Computed values

| crystal | symmetry | case | method | result | measured |
|---|---|---|---|---|---|
| (212)-oriented Fe13Ge2 surface | No. 2 | - | r2SCAN meta-GGA | work function 4.67 eV | - |
| CrB-type yttrium monosilicide | - | - | r2SCAN meta-GGA | density 4.47 g/cm³; energy above competing phases -77 meV/atom; cohesive energy 5.29 eV/atom; states at Fermi level 0.48 per eV per atom | density 4.5 g/cm³ (Bf) |
| Nb5Se4 | No. 87 | - | r2SCAN meta-GGA | bulk modulus 122 GPa | - |
| K5Te3 | No. 87 | - | HSE06 hybrid DFT | computed band gap 0.94 eV | - |
| Co8Ir | No. 139 | - | r2SCAN meta-GGA | volume 11.4 Å³ per atom | - |
| Ca2HfO4 | No. 55 | - | r2SCAN meta-GGA | bulk modulus 136 GPa | - |
| Mo2Cr21C6 | Fm-3m | no spin | r2SCAN meta-GGA | energy of formation 0.10 eV per atom | - |
| Zr3V4Fe2 | No. 2 | - | r2SCAN meta-GGA | volume 16.0 Å³ per atom | - |
| Sc3Au5 | No. 123 | - | r2SCAN meta-GGA | shear modulus 47 GPa; Young's modulus 125 GPa | - |
| Ba10Cu5O17 | Immm | u: 8.2, double counting: following, bands: r2scan, kelvin: 600 | r2SCAN+DMFT at 600 K with U = 8.2 eV | magnetic ions' share of the states at the poorer edge of the gap by DMFT, taken as 0 if there is no gap or a wide band sets it 0.00 % | - |
| (010)-oriented KTlSe3 surface | No. 36 | - | r2SCAN meta-GGA | surface energy 0.20 J/m² | - |
| (113)-oriented Ti2ZnGe3 surface | No. 38 | - | r2SCAN meta-GGA | surface energy 1.30 J/m² | - |
| FeCrO3 | No. 148 | - | r2SCAN meta-GGA | energy of formation -2.07 eV per atom | - |
| GaSiO3 | C2/c | no spin | r2SCAN meta-GGA | density 4.33 g/cm³; cohesive energy 5.53 eV/atom | - |
| Gd3CuO6 | No. 2 | - | r2SCAN+U+rVV10 | density 7.93 g/cm³; energy above competing phases 23 meV/atom | - |
| Fe2Ga3 | P-3m1 | double counting: fixed, kelvin: 600 | r2SCAN+DMFT at 600 K with a fixed double counting, paramagnetic | paramagnet's gap by DMFT 0.0 eV; paramagnet's largest lasting local moment along one axis by DMFT 1.30 μB | - |